Computed values

We ran r²SCAN+U on Sr2YGaCr2O7 in Ima2 and found that its EFG tensor eigenvalue Vzz for Ga is -9.22 ×10²¹ V/m², its asymmetry parameter η of the Ga EFG tensor is 0.13, its modulus of the gallium nuclear quadrupole coupling e²Qq/h is 38.1 MHz, its highest pure quadrupole resonance frequency of gallium is 19.1 MHz, its EFG tensor eigenvalue Vzz for Cr is 4.30 ×10²¹ V/m² and its asymmetry parameter η of the Cr EFG tensor is 0.14.
When Lu3ScO6 in R-3, No. 148 is calculated with r²SCAN, the B/G is 2.23, the longitudinal elastic wave velocity (vl) is 5.69 km/s, the transverse acoustic velocity is 3.02 km/s, the average sound velocity is 3.37 km/s, the TD is 423 K and the lower limit of lattice thermal conductivity is 1.2 W/(m·K).
When Mg3(AsO4)2 in P21/c, No. 14 is calculated with r²SCAN, the 4s orbital population per As atom (occupied states) is 0.5, the barycentre of the filled part of the As 4s band referenced to the valence band edge Ev is -7.79 eV, the 4p orbital population per As atom (occupied states) is 1.2, the barycentre of the filled part of the As 4p band referenced to the valence band edge Ev is -4.14 eV, the 2p orbital population per O atom (occupied states) is 5.2 and the barycentre of the filled part of the O 2p band referenced to the valence band edge Ev is -1.84 eV.
When MnRh5Pt6 in Immm is calculated with r²SCAN, the orbital-resolved DOS at EF for Mn 3d (eV⁻¹ per Mn atom) is 0.34, the orbital-resolved DOS at EF for Rh 4d (eV⁻¹ per Rh atom) is 1.49 and the orbital-resolved DOS at EF for Pt 5d (eV⁻¹ per Pt atom) is 0.94.
When Hf2ZrInB in P4/mmm, No. 123 is calculated with r²SCAN, the theoretical band-gap energy (incl. SOC) is 0.00 eV.
When SnAsTe3 in R3m, No. 160 is calculated with r²SCAN+rVV10, the imaginary part of the interband dielectric function at 0.5 eV is 0.55, the imaginary part of the interband dielectric function at 0.75 eV is 39, the imaginary part of the interband dielectric function at 1 eV is 38, the imaginary part of the interband dielectric function at 1.25 eV is 25, the imaginary part of the interband dielectric function at 1.5 eV is 30 and the imaginary part of the interband dielectric function at 2 eV is 37.
When TaNb4W4 in I4/mmm, No. 139 is calculated with r²SCAN, the orbital-resolved DOS at EF for Ta 5d (eV⁻¹ per Ta atom) is 0.52, the orbital-resolved DOS at EF for Nb 4d (eV⁻¹ per Nb atom) is 0.67 and the orbital-resolved DOS at EF for W 5d (eV⁻¹ per W atom) is 0.53.
We ran r²SCAN+rVV10 on SrCd2As2 in P-3m1, No. 164 and found that its modulus of elasticity in shear is 32.6 GPa, its modulus of elasticity in tension is 81.7 GPa, its negative ratio of transverse to axial strain is 0.25, its ρ is 6.04 g/cm3, its B is 55.0 GPa and its AU is 0.13.
When TlAuSnS3 in P21/m, No. 11 is calculated with r²SCAN+rVV10, the splitting of the top two valence bands is 0.01 eV.
We ran r²SCAN+U+rVV10 on VBrCl2 in P-1, No. 2 and found that its theoretical band gap Eg is 1.5 eV.
We ran r²SCAN on PtSnSb in P21/c, No. 14 and found that its formation energy is -0.5 eV per atom.
When MgFePd2 in P4/mmm, No. 123 is calculated with r²SCAN, the avg. Bader charge (Mg) is 1.57 e, the avg. Bader charge (Fe) is 0.71 e and the avg. Bader charge (Pd) is -1.14 e.